Calculated properties

We ran r2SCAN+rVV10 on NO on W(110) precovered with 0.5 ML O in threefold hollow sites, (2×1) cell (coverage 0.88 per nm², intact) and found that its shortest bond from adsorbate O to surface W is 2.04 Å, its shortest bond from adsorbate N to surface W is 2.00 Å and its largest change in N-O bond length on adsorption is 0.306 Å.